1. bare Si(111)-(2×2) surface with adatoms, reaction GeH4(g) → GeH3* + H* (dissociative adsorption; GeH3 goes to the Si adatom and H to the Si rest atom) at an adatom and the nearest rest atom (bare Si and bare Si), 1.54 nm² cell: r2SCAN+rVV10 Ge-Si bond length of the newly formed bond in the product 2.39 angstrom, H-Si bond length of the newly formed bond in the product 1.49 angstrom